formula	space group	functional	result
trigonal C28CuHf32S8	P3m1, No. 156	DFT-PBEsol	magnetization M 0.00 Bohr magnetons per atom
NaLiCd2Al2F12	I41/acd	DFT-HSE06	calculated bandgap 7.09 eV